Relaxed structures from a DFT study of AlI3 adsorbed on Al/Cu-terminated θ-CuAl2(101)

They can include metastable forms and reference structures, such as a clean host or a free molecule. Learned potentials proposed many of the starting structures, and made any amorphous part.

A slab (Al49Cu24I3), relaxed in rev-vdW-DF2 with the first 30 atoms held:
76
Lattice="12.0884 0 0 -3.0221 11.6434 0 0 0 22.5" pbc="T T F"
Al 3.979 2.763 6
Al 10.023 2.763 6
Al 0.957 6.644 6
Al 7.001 6.644 6
Al -2.065 10.525 6
Al 3.979 10.525 6
Cu 0 1.254 6.348
Cu 6.044 1.254 6.348
Cu 3.022 5.135 6.348
Cu 9.066 5.135 6.348
Cu 0 9.016 6.348
Cu 6.044 9.016 6.348
Al 0.957 3.626 6.696
Al 7.001 3.626 6.696
Al 3.979 7.507 6.696
Al 10.023 7.507 6.696
Al 0.957 11.388 6.696
Al 7.001 11.388 6.696
Al 2.065 1.235 7.896
Al 8.11 1.235 7.896
Al -0.957 5.116 7.896
Al 5.088 5.116 7.896
Al 2.065 8.997 7.896
Al 8.11 8.997 7.896
Cu 3.022 3.607 8.244
Cu 9.066 3.607 8.244
Cu 0 7.488 8.244
Cu 6.044 7.488 8.244
Cu 3.022 11.369 8.244
Cu 9.066 11.369 8.244
Al 5.06 2.072 8.584
Al 11.092 2.067 8.597
Al 2.047 5.963 8.593
Al 8.106 5.988 8.576
Al -0.983 9.841 8.588
Al 5.068 9.844 8.577
Al 0.94 3.567 9.729
Al 6.985 3.614 9.686
Al 3.99 7.464 9.737
Al 0.968 11.311 9.745
Al 7.023 11.308 9.729
Al 10.046 7.45 9.769
Cu -0.008 5.924 10.145
Cu 6.027 5.951 10.124
Cu 2.987 2.051 10.159
Cu 9.047 2.056 10.193
Cu 3.009 9.791 10.156
Cu 9.058 9.8 10.152
Al 7.035 0.446 10.508
Al 0.961 0.5 10.531
Al 3.964 4.404 10.462
Al 10.044 4.379 10.512
Al 0.966 8.248 10.513
Al 7.015 8.256 10.515
Al 5.047 1.993 11.543
Al 8.071 5.874 11.635
Al 11.147 2.01 11.656
Al 2.004 5.865 11.69
Al 5.051 9.727 11.663
Al -1.003 9.752 11.664
Cu 6.052 4.339 11.942
Cu 3.048 0.419 12.002
Cu 9.136 0.384 11.982
Cu 0.027 4.303 12.032
Cu 3.045 8.168 12.042
Cu 9.098 8.172 12.041
Al 7.67 2.556 12.252
Al 4.684 6.384 12.327
Al 1.828 2.688 12.378
Al -1.354 6.381 12.362
Al 7.725 10.245 12.367
Al 1.649 10.259 12.351
Al 5.796 4.232 14.269
I 7.631 2.15 14.921
I 3.472 3.171 14.972
I 6.457 6.1 15.857

A slab (Al49Cu24I3), relaxed in rev-vdW-DF2 with the first 30 atoms held:
76
Lattice="12.0884 0 0 -3.0221 11.6434 0 0 0 22.5" pbc="T T F"
Al 3.979 2.763 6
Al 10.023 2.763 6
Al 0.957 6.644 6
Al 7.001 6.644 6
Al -2.065 10.525 6
Al 3.979 10.525 6
Cu 0 1.254 6.348
Cu 6.044 1.254 6.348
Cu 3.022 5.135 6.348
Cu 9.066 5.135 6.348
Cu 0 9.016 6.348
Cu 6.044 9.016 6.348
Al 0.957 3.626 6.696
Al 7.001 3.626 6.696
Al 3.979 7.507 6.696
Al 10.023 7.507 6.696
Al 0.957 11.388 6.696
Al 7.001 11.388 6.696
Al 2.065 1.235 7.896
Al 8.11 1.235 7.896
Al -0.957 5.116 7.896
Al 5.088 5.116 7.896
Al 2.065 8.997 7.896
Al 8.11 8.997 7.896
Cu 3.022 3.607 8.244
Cu 9.066 3.607 8.244
Cu 0 7.488 8.244
Cu 6.044 7.488 8.244
Cu 3.022 11.369 8.244
Cu 9.066 11.369 8.244
Al 5.083 2.106 8.576
Al 11.113 2.082 8.593
Al 2.046 5.962 8.577
Al 8.084 5.96 8.588
Al -0.984 9.835 8.585
Al 5.048 9.829 8.596
Al 0.968 3.583 9.737
Al 4.001 7.428 9.729
Al 10.034 7.43 9.746
Al 6.985 11.329 9.731
Al 0.941 11.376 9.687
Al 7.024 3.569 9.769
Cu 9.057 2.042 10.145
Cu 3.005 2.069 10.124
Cu -0.013 5.91 10.156
Cu 6.035 5.919 10.152
Cu 3.003 9.818 10.193
Cu 9.032 9.813 10.159
Al 0.942 0.523 10.463
Al 7.021 0.497 10.512
Al 3.992 4.375 10.515
Al 10.033 4.366 10.512
Al 0.99 8.21 10.508
Al 7.005 8.261 10.53
Al -0.998 9.756 11.547
Al 5.049 1.994 11.635
Al 11.071 1.985 11.689
Al 2.029 5.846 11.664
Al 8.064 5.87 11.663
Al 5.102 9.77 11.655
Cu 3.03 0.458 11.942
Cu 9.093 0.421 12.032
Cu 0.022 4.288 12.042
Cu 6.076 4.292 12.04
Cu 3.09 8.146 11.982
Cu 9.092 8.181 12.003
Al 1.661 2.502 12.329
Al 1.626 10.319 12.252
Al 7.712 2.499 12.361
Al -1.372 6.379 12.35
Al 4.704 6.365 12.367
Al 7.865 10.44 12.379
Al 2.775 0.356 14.27
I 1.602 9.93 14.923
I -2.564 10.933 14.981
I 3.436 2.235 15.847

A slab (Al49Cu24I3), relaxed in rev-vdW-DF2 with the first 30 atoms held:
76
Lattice="12.0884 0 0 -3.0221 11.6434 0 0 0 22.5" pbc="T T F"
Al 3.979 2.763 6
Al 10.023 2.763 6
Al 0.957 6.644 6
Al 7.001 6.644 6
Al -2.065 10.525 6
Al 3.979 10.525 6
Cu 0 1.254 6.348
Cu 6.044 1.254 6.348
Cu 3.022 5.135 6.348
Cu 9.066 5.135 6.348
Cu 0 9.016 6.348
Cu 6.044 9.016 6.348
Al 0.957 3.626 6.696
Al 7.001 3.626 6.696
Al 3.979 7.507 6.696
Al 10.023 7.507 6.696
Al 0.957 11.388 6.696
Al 7.001 11.388 6.696
Al 2.065 1.235 7.896
Al 8.11 1.235 7.896
Al -0.957 5.116 7.896
Al 5.088 5.116 7.896
Al 2.065 8.997 7.896
Al 8.11 8.997 7.896
Cu 3.022 3.607 8.244
Cu 9.066 3.607 8.244
Cu 0 7.488 8.244
Cu 6.044 7.488 8.244
Cu 3.022 11.369 8.244
Cu 9.066 11.369 8.244
Al 5.062 2.079 8.588
Al 11.112 2.081 8.577
Al 2.026 5.948 8.597
Al 8.082 5.954 8.584
Al 5.069 9.845 8.593
Al -0.961 9.869 8.576
Al 0.979 3.546 9.729
Al 7.012 3.549 9.745
Al 3.961 7.45 9.728
Al 10.007 7.495 9.687
Al 7.012 11.345 9.736
Al 0.98 11.331 9.769
Cu 3.014 9.805 10.145
Cu 9.049 9.831 10.124
Cu 3.014 2.038 10.152
Cu 9.053 2.028 10.157
Cu -0.019 5.937 10.193
Cu 6.009 5.934 10.159
Al 0.971 0.494 10.514
Al 7.01 0.485 10.513
Al 10.057 4.327 10.509
Al 3.982 4.381 10.53
Al 0.978 8.26 10.511
Al 6.986 8.286 10.462
Al 8.07 5.876 11.541
Al -0.994 9.756 11.634
Al 5.042 1.99 11.663
Al 11.095 1.964 11.663
Al 2.081 5.892 11.656
Al 5.026 9.746 11.69
Cu 9.075 8.221 11.944
Cu 3.054 0.41 12.04
Cu 9.088 0.406 12.042
Cu 0.07 4.266 11.982
Cu 6.07 4.302 12.001
Cu 3.048 8.185 12.031
Al -1.396 6.438 12.252
Al 7.708 10.267 12.328
Al 1.681 2.483 12.366
Al 7.692 2.497 12.35
Al 4.853 6.575 12.375
Al 1.669 10.263 12.362
Al 8.812 8.106 14.269
I -1.446 6.024 14.922
I 6.484 7.045 14.968
I 9.462 9.969 15.867

A slab (Al49Cu24I3), relaxed in rev-vdW-DF2 with the first 30 atoms held:
76
Lattice="12.0884 0 0 -3.0221 11.6434 0 0 0 22.5" pbc="T T F"
Al 3.979 2.763 6
Al 10.023 2.763 6
Al 0.957 6.644 6
Al 7.001 6.644 6
Al -2.065 10.525 6
Al 3.979 10.525 6
Cu 0 1.254 6.348
Cu 6.044 1.254 6.348
Cu 3.022 5.135 6.348
Cu 9.066 5.135 6.348
Cu 0 9.016 6.348
Cu 6.044 9.016 6.348
Al 0.957 3.626 6.696
Al 7.001 3.626 6.696
Al 3.979 7.507 6.696
Al 10.023 7.507 6.696
Al 0.957 11.388 6.696
Al 7.001 11.388 6.696
Al 2.065 1.235 7.896
Al 8.11 1.235 7.896
Al -0.957 5.116 7.896
Al 5.088 5.116 7.896
Al 2.065 8.997 7.896
Al 8.11 8.997 7.896
Cu 3.022 3.607 8.244
Cu 9.066 3.607 8.244
Cu 0 7.488 8.244
Cu 6.044 7.488 8.244
Cu 3.022 11.369 8.244
Cu 9.066 11.369 8.244
Al 5.06 2.073 8.584
Al 11.092 2.066 8.597
Al 2.047 5.964 8.593
Al 8.106 5.988 8.576
Al -0.983 9.841 8.588
Al 5.068 9.844 8.577
Al 0.938 3.569 9.727
Al 6.985 3.614 9.687
Al 3.99 7.465 9.737
Al 0.968 11.311 9.744
Al 7.023 11.308 9.729
Al 10.046 7.45 9.769
Cu -0.008 5.924 10.145
Cu 6.027 5.951 10.124
Cu 2.987 2.053 10.159
Cu 9.047 2.056 10.193
Cu 3.009 9.791 10.157
Cu 9.058 9.8 10.152
Al 7.037 0.445 10.508
Al 0.96 0.501 10.532
Al 3.965 4.405 10.461
Al 10.045 4.379 10.511
Al 0.966 8.248 10.513
Al 7.015 8.257 10.515
Al 5.05 1.994 11.54
Al 8.072 5.875 11.634
Al 11.149 2.012 11.658
Al 2.003 5.865 11.691
Al 5.051 9.727 11.664
Al -1.003 9.753 11.664
Cu 6.053 4.339 11.944
Cu 3.049 0.421 12
Cu 9.137 0.385 11.982
Cu 0.026 4.304 12.032
Cu 3.044 8.169 12.042
Cu 9.098 8.173 12.041
Al 7.67 2.554 12.253
Al 4.685 6.385 12.326
Al 1.841 2.704 12.377
Al -1.354 6.381 12.363
Al 7.726 10.246 12.367
Al 1.648 10.259 12.351
Al 5.787 4.226 14.268
I 7.611 2.141 14.924
I 3.45 3.166 14.957
I 6.429 6.08 15.88
